{"formula": "As dangling bond (backed by two Ga) with added SH near the interface of Al2O3 on As-terminated GaAs(001)", "case": "0.7 Å below the upper Al₂O₃/As-terminated GaAs(001) interface (interface 1), in the GaAs", "xc": "TASK", "remark": "one site in one model; one charge is only metastable; a lower structure may be missing; the passivant doesn't stay bonded at the defect; the defect moves or rebonds away from this site; the same calculation in HSE06 missed its lab check", "(+1/0) charge transition level above the VBM of GaAs [eV]": -0.88}